Calculated properties

Compound	Symmetry	Method	Electron work function [eV]
Cu3Sn (010) surface	Pmma	GGA-PBEsol	4.3